Calculated properties

Compound & Symmetry & Case & Method & Computed smallest direct gap [eV] \\
\hline
Br3CsGeI3Rb & C2, monoclinic & at the lattice parameters of CsRbSnBr3I3 & WC & 0.190 \\